Simulation summary

Calculations on YAsTe [Pnma] with r2SCAN+rVV10 yield a highest phonon frequency of 231 cm-1, a mean phonon frequency of 135 cm-1, a Debye temperature of the mean phonon frequency of 259 K, a widest phonon gap of 0 cm-1, a zero point energy of 25.2 meV/atom and an isochoric specific heat at 298 K of 0.247 J/(g K).
With r²SCAN, we obtain for HfIn2O5 [Pnma] a highest phonon frequency of 921 cm-1, a mean phonon frequency of 323 cm-1, a Debye temperature of the mean phonon frequency of 620 K, a widest phonon gap of 36 cm-1, a zero point energy of 60.1 meV/atom and an isochoric specific heat at 298 K of 0.325 J/(g K).
Calculations on manganese thiogallate [P-42m] with r²SCAN yield a highest phonon frequency of 391 cm-1, a highest longitudinal phonon frequency at gamma of 389 cm-1, a mean phonon frequency of 224 cm-1, a Debye temperature of the mean phonon frequency of 429 K, a widest phonon gap of 20 cm-1 and a zero point energy of 41.6 meV/atom.
Calculations on stibivanite (VSb2O5) [C2/c] with r2SCAN+U yield a highest phonon frequency of 1034 cm-1, a highest longitudinal phonon frequency at gamma of 1020 cm-1, a mean phonon frequency of 353 cm-1, a Debye temperature of the mean phonon frequency of 676 K, a widest phonon gap of 257 cm-1 and a zero point energy of 65.6 meV/atom.
With r²SCAN, we obtain for Cs2NaVO4 [P21/m] a highest phonon frequency of 876 cm-1, a highest longitudinal phonon frequency at gamma of 876 cm-1, a mean phonon frequency of 285 cm-1, a Debye temperature of the mean phonon frequency of 546 K, a widest phonon gap of 389 cm-1 and a zero point energy of 53.0 meV/atom.
With r²SCAN, we obtain for L10 platinum manganese a highest phonon frequency of 267 cm-1, a mean phonon frequency of 157 cm-1, a Debye temperature of the mean phonon frequency of 301 K, a widest phonon gap of 0 cm-1, a zero point energy of 29.2 meV/atom and an isochoric specific heat at 298 K of 0.189 J/(g K).
Calculations on scheelite-type potassium pertechnetate with r²SCAN yield a highest phonon frequency of 970 cm-1, a highest longitudinal phonon frequency at gamma of 970 cm-1, a mean phonon frequency of 356 cm-1, a Debye temperature of the mean phonon frequency of 683 K, a widest phonon gap of 523 cm-1 and a zero point energy of 66.2 meV/atom.
With r²SCAN, we obtain for Ni2NdGe2 [I4/mmm] a highest phonon frequency of 250 cm-1, a mean phonon frequency of 157 cm-1, a Debye temperature of the mean phonon frequency of 301 K, a widest phonon gap of 0 cm-1, a zero point energy of 29.2 meV/atom and an isochoric specific heat at 298 K of 0.290 J/(g K).
With r2SCAN+U, we obtain for Ti4CaO8 [P-1] a highest phonon frequency of 753 cm-1, a highest longitudinal phonon frequency at gamma of 752 cm-1, a mean phonon frequency of 377 cm-1, a Debye temperature of the mean phonon frequency of 723 K, a widest phonon gap of 0 cm-1 and a zero point energy of 70.1 meV/atom.
With r²SCAN, we obtain for CsAgN2O6 [C2/m] a highest phonon frequency of 1516 cm-1, a highest longitudinal phonon frequency at gamma of 1516 cm-1, a mean phonon frequency of 473 cm-1, a Debye temperature of the mean phonon frequency of 908 K, a widest phonon gap of 480 cm-1 and a zero point energy of 88.0 meV/atom.
Calculations on CrP4 [C2/c] with r²SCAN (remark: may be too low, without LO-TO splitting) yield a highest phonon frequency of 519 cm-1.
With r2SCAN+rVV10, we obtain for C8H24As6BiN2RbS12 [R-3] a highest phonon frequency of 3151 cm-1, a mean phonon frequency of 956 cm-1, a Debye temperature of the mean phonon frequency of 1833 K, a widest phonon gap of 1520 cm-1, a zero point energy of 177.7 meV/atom and an isochoric specific heat at 298 K of 0.557 J/(g K).
Calculations on Ba2FeSbO6 [Fm-3m] with r2SCAN+U yield a highest phonon frequency of 709 cm-1, a mean phonon frequency of 300 cm-1, a Debye temperature of the mean phonon frequency of 575 K, a widest phonon gap of 86 cm-1, a zero point energy of 55.8 meV/atom and an isochoric specific heat at 298 K of 0.374 J/(g K).
With r2SCAN+U, we obtain for Mn2YBaO5 [P4/nmm] (remark: may be too low, without LO-TO splitting) a highest phonon frequency of 597 cm-1.
Calculations on CdCoAsO5H [Pnma] with r2SCAN+U yield a highest phonon frequency of 3453 cm-1, a highest longitudinal phonon frequency at gamma of 3453 cm-1, a mean phonon frequency of 508 cm-1, a Debye temperature of the mean phonon frequency of 975 K, a widest phonon gap of 2402 cm-1 and a zero point energy of 94.6 meV/atom.
With r²SCAN, we obtain for L12 ScPt3 [Pm-3m] a highest phonon frequency of 267 cm-1, a mean phonon frequency of 147 cm-1, a Debye temperature of the mean phonon frequency of 281 K, a widest phonon gap of 35 cm-1, a zero point energy of 27.3 meV/atom and an isochoric specific heat at 298 K of 0.151 J/(g K).
With r²SCAN, we obtain for double perovskite Ba2NaIO6 a highest phonon frequency of 736 cm-1, a highest longitudinal phonon frequency at gamma of 734 cm-1, a mean phonon frequency of 319 cm-1, a Debye temperature of the mean phonon frequency of 611 K, a widest phonon gap of 143 cm-1 and a zero point energy of 59.3 meV/atom.
Calculations on Y2SiO4S [Pbcm] with r²SCAN yield a highest phonon frequency of 1024 cm-1, a highest longitudinal phonon frequency at gamma of 1017 cm-1, a mean phonon frequency of 389 cm-1, a Debye temperature of the mean phonon frequency of 746 K, a widest phonon gap of 256 cm-1 and a zero point energy of 72.3 meV/atom.
With r2SCAN+rVV10, we obtain for C4H4BrN2NaO3 [C2/c] a highest phonon frequency of 3260 cm-1, a highest longitudinal phonon frequency at gamma of 3260 cm-1, a mean phonon frequency of 913 cm-1, a Debye temperature of the mean phonon frequency of 1752 K, a widest phonon gap of 1210 cm-1 and a zero point energy of 169.8 meV/atom.
Calculations on In2TeO6 [P321] with r²SCAN yield a highest phonon frequency of 769 cm-1, a mean phonon frequency of 377 cm-1, a Debye temperature of the mean phonon frequency of 724 K, a widest phonon gap of 47 cm-1, a zero point energy of 70.2 meV/atom and an isochoric specific heat at 298 K of 0.368 J/(g K).
With r²SCAN, we obtain for wurtzite beryllium sulfide a highest phonon frequency of 671 cm-1, a highest longitudinal phonon frequency at gamma of 671 cm-1, a mean phonon frequency of 404 cm-1, a Debye temperature of the mean phonon frequency of 775 K, a widest phonon gap of 120 cm-1 and a zero point energy of 75.1 meV/atom.
With r2SCAN+U, we obtain for CrNaF4 [P2_1/c] a highest phonon frequency of 666 cm-1, a highest longitudinal phonon frequency at gamma of 666 cm-1, a mean phonon frequency of 296 cm-1, a Debye temperature of the mean phonon frequency of 567 K, a widest phonon gap of 20 cm-1 and a zero point energy of 55.0 meV/atom.
With r²SCAN, we obtain for IrTiBaO6 [P312] a highest phonon frequency of 714 cm-1, a mean phonon frequency of 345 cm-1, a Debye temperature of the mean phonon frequency of 661 K, a widest phonon gap of 61 cm-1, a zero point energy of 64.1 meV/atom and an isochoric specific heat at 298 K of 0.365 J/(g K).
With r2SCAN+U, we obtain for VInZnF6 [C2] a highest phonon frequency of 569 cm-1, a highest longitudinal phonon frequency at gamma of 566 cm-1, a mean phonon frequency of 238 cm-1, a Debye temperature of the mean phonon frequency of 457 K, a widest phonon gap of 36 cm-1 and a zero point energy of 44.3 meV/atom.